Within HSE06 on r2SCAN geometries, an O atom (bonded to 1 In and 3 Zn; 3.58 Å from the defect) at interstitial H (charge -1; as a hydroxyl; nearest metals Zn at 2.5 Å, In at 2.5 Å, Zn at 2.6 Å, In at 2.7 Å and Zn at 2.7 Å) in amorphous In-Zn oxide (In:Zn = 1:3) (remark: such values missed their lab check; a learned potential made the glass; it may ionize in a larger cell; metals trap two of the electrons, and in HSE06 such forms are almost never as stable as charge +1) is found to have a quadrupole coupling C_Q of ¹⁷O of -2.07 MHz.

An O atom (bonded to 1 In, 1 Ga and 1 Zn; to 1 In, 1 Ga and 2 Zn without the defect; 2.11 Å from the defect) at an O vacancy (charge +2; the missing O was bonded to 2 Ga and 2 Zn; nearest metals Ga at 1.7 Å, Zn at 2.1 Å, Ga at 2.5 Å, Zn at 2.7 Å and Ga at 3.1 Å) in reduced-density amorphous InGaZnO$_{4}$ (ρ = 4.75 g cm⁻³) was studied in r²SCAN (remark: such values missed their lab check; a learned potential made the glass; includes a lasting rearrangement of the glass; the sign means little, as η is near 1), where its quadrupole coupling C_Q of ¹⁷O equals -3.96 MHz and its field-gradient asymmetry η equals 0.95.

Within LAK on r2SCAN geometries, an O atom (bonded to 4 In; 3.95 Å from the defect) at interstitial H (charge -1; as a hydroxyl; nearest metals Ga at 2.3 Å, Zn at 2.5 Å, In at 2.6 Å, Ga at 3.1 Å and In at 3.1 Å) in amorphous In-Ga-Zn-O (In:Ga:Zn = 2:3:1) (remark: such values missed their lab check; a learned potential made the glass; metals trap two of the electrons, and in HSE06 such forms are almost never as stable as charge +1; includes a lasting rearrangement of the glass; the sign means little, as η is near 1) is found to have a quadrupole coupling C_Q of ¹⁷O of 3.20 MHz.

An O atom (bonded to 2 In and 1 Ga; 3.02 Å from the defect) at interstitial H (charge -1; as a hydroxyl; nearest metals Zn at 2.4 Å, Zn at 2.4 Å, Ga at 2.8 Å, In at 2.9 Å and Ga at 3.0 Å) in amorphous In-Ga-Zn-O (In:Ga:Zn = 2:1:1) was studied in HSE06 on r2SCAN geometries (remark: such values missed their lab check; a learned potential made the glass; it may ionize in a larger cell; metals trap two of the electrons, and in HSE06 such forms are almost never as stable as charge +1), where its quadrupole coupling C_Q of ¹⁷O equals 5.74 MHz.

An O atom (bonded to 2 Ga and 1 Zn; 1.97 Å from the defect) at an O vacancy holding two H (charge +2; as one H on metal and a hydroxyl; the missing O was bonded to 2 Ga and 1 Zn; nearest metals Ga at 1.9 Å, Ga at 2.2 Å, Zn at 2.6 Å, Ga at 3.0 Å and Ga at 3.6 Å) in amorphous In-Ga-Zn oxide (In:Ga:Zn = 1:4:1) was studied in LAK on r2SCAN geometries (remark: such values missed their lab check; a learned potential made the glass), where its quadrupole coupling C_Q of ¹⁷O equals 4.31 MHz.

Within r²SCAN, an O atom (bonded to 3 Ga; 3.83 Å from the defect) at an O vacancy (charge +2; the missing O was bonded to 3 Ga; nearest metals Ga at 2.0 Å, Ga at 2.1 Å, Ga at 2.7 Å, Ga at 2.7 Å and Zn at 3.2 Å) in amorphous gallium-zinc oxide (5:1 Ga:Zn) (remark: such values missed their lab check; a learned potential made the glass) is found to have a quadrupole coupling C_Q of ¹⁷O of 4.58 MHz and a field-gradient asymmetry η of 0.38.

Within LAK on r2SCAN geometries, an O atom (neighbours Ga at 1.81 Å (which has 4 O), Ga at 1.87 Å (5 O), Ga at 2.03 Å (6 O); 3.82 Å from the defect) at interstitial H (charge -1; as H on metal; nearest metals Ga at 1.6 Å, Ga at 1.8 Å, Ga at 2.8 Å, Ga at 2.8 Å and Ga at 3.0 Å) in am-Ga$_{2}$O$_{3}$ (remark: such values missed their lab check; a learned potential made the glass; usually not the lowest form at this charge; includes a lasting rearrangement of the glass) is found to have a quadrupole coupling C_Q of ¹⁷O of 3.32 MHz and a field-gradient asymmetry η of 0.57.

Within r²SCAN, an O atom (bonded to 3 Ga; 2.67 Å from the defect) at an O vacancy with one H 3.0 Å away (charge -1; as H on metal; the missing O was bonded to 2 Ga and 2 Zn; the metals nearest to the vacant site are Ga at 1.1 Å, Ga at 1.7 Å, Zn at 2.5 Å, Ga at 3.2 Å and Zn at 3.4 Å) in amorphous Ga-Zn oxide (Ga:Zn = 2:1) (remark: such values missed their lab check; a learned potential made the glass; metals trap two of the electrons; includes a lasting rearrangement of the glass) is found to have a quadrupole coupling C_Q of ¹⁷O of 6.19 MHz and a field-gradient asymmetry η of 0.12.